Simulation summary

At the r²SCAN+U level, CaCrP$_{2}$O$_{7}$ [#2] shows an elastic constant (C24) of -13.6 GPa, an elastic constant (C25) of 21.2 GPa, an elastic constant (C26) of 31.1 GPa, an elastic constant (C34) of -7.3 GPa, an elastic constant (C35) of -1.7 GPa and an elastic constant (C36) of -10.2 GPa. According to r²SCAN, Ca3WO6 [P21/c] has an elastic constant (C11) of 221 GPa, an elastic constant (C12) of 100 GPa, an elastic constant (C13) of 76.2 GPa, an elastic constant (C22) of 247 GPa, an elastic constant (C23) of 75.0 GPa and an elastic constant (C33) of 220 GPa. At the r²SCAN level, CoTi$_{4}$S$_{8}$ [#12] shows an elastic constant (C44) of 64.3 GPa, an elastic constant (C55) of 36.3 GPa, an elastic constant (C66) of 38.0 GPa, an elastic constant (C15) of 0.4 GPa, an elastic constant (C25) of -7.8 GPa and an elastic constant (C35) of 8.1 GPa. At the r²SCAN level, SrSnIrO6 [P-31c] shows an elastic constant (C11) of 209 GPa, an elastic constant (C12) of 110 GPa, an elastic constant (C13) of 60.0 GPa, an elastic constant (C33) of 96.5 GPa, an elastic constant (C44) of 41.5 GPa and an elastic constant (C15) of 14.1 GPa.